DFT results

We ran DFT-HSE06 on TlBa₇V₁₆O₄₀(SeO₃)₈ (space group Pm) and found that its theoretical electronic band gap is 2.0 eV.